DFT results

With ωB97X-D3(BJ), we obtain for gaseous HfCl3(NC4H8) (name: trichloro(pyrrolidino)hafnium) a minimum center–ligand bond length r(Hf–Cl) of 2.337 Å, a longest Hf(center)–Cl(ligand) distance of 2.350 Å, a r(Hf-N) of 1.971 Å, a Cl-Hf-Cl bond angle (min.) of 109 °, a maximum Cl-Hf-Cl angle of 114 ° and a Cl-Hf-N bond angle of 107 °.
Calculations on gaseous HfCl4(NCMe)⁺ (doublet, cation of: (acetonitrile)tetrachlorohafnium) with ωB97X-D3(BJ) yield a minimum center–ligand bond length r(Hf–Cl) of 2.284 Å, a longest Hf(center)–Cl(ligand) distance of 2.463 Å, a r(Hf-N) of 2.234 Å, a Cl-Hf-Cl bond angle (min.) of 63 °, a maximum Cl-Hf-Cl angle of 124 ° and a narrowest Cl–Hf–N angle of 84 °.